Computed values

N substituting for S (site 2 of 7) in Hf2Nb2S7Te [Cm] (1 in 14) was studied in r²SCAN+D3(BJ)-ATM+SOC, where its near-Fermi-level density of states (DOS, window half-width ≈ 0.4 eV) equals 0.384 states/eV per atom. Within hybrid DFT (HSE06), PtAu15 [P-6m2] is found to have a near-Fermi-level density of states (DOS, window half-width ≈ 0.4 eV) of 0.270 states/eV per atom. Within vdW-DF3-opt1, LaYSn2 [Pm] is found to have a near-Fermi-level density of states (DOS, window half-width ≈ 0.4 eV) of 0.688 states/eV per atom. A neutral tantalum vacancy defect in SrTa3O6 [R3m] (50-atom cell) was studied in r²SCAN+SOC, where its near-Fermi-level density of states (DOS, window half-width ≈ 0.4 eV) equals 0.333 states/eV per atom.